When a bilayer of H-WSTe (S-W-Te from the bottom) in AbA CaC stacking (stacking listed bottom to top, anions in uppercase) is calculated with rev-vdW-DF2 (remark: not checked against measurements; rough, as the gap is nearly or fully closed; sensitive to the choice of valence shells), the stacking energy relative to AbA BcB is 17.85 meV per unit cell and the d_int (distance between the layers' facing atomic planes) is 3.300 Å.
When a bilayer of H-WSeTe (Se-W-Te from the bottom) on H-WSeTe (Te-W-Se from the bottom) midway between AbA BcB and AbA CaC stacking (sites lettered from the bottom, anions in capitals) is calculated with HSE06-D3(BJ) on r2SCAN+rVV10 geometries (remark: not checked against measurements; sensitive to the layer spacing, which this method didn't relax), the stacking energy relative to AbA BcB is 34.27 meV per unit cell.